Calculated properties

crystal; space group; system; method; remark; isotropic ¹¹B hyperfine coupling a [MHz]; axial ¹¹B hyperfine coupling b (A∥ = a + 2b) [MHz]
h-BN; P63/mmc; B on N's site next to C on N's site, at the measured lattice, charge 0, spin 1/2, about C1 symmetry, nucleus: B with 2 N at 1.43 to 1.45 Å and 1 C at 1.54 Å, 2.56 Å from the atom with the most spin; r²SCAN on HSE06 geometries; in a test radical the isotropic part was over 25% off the all-electron value; 12.1; 2.15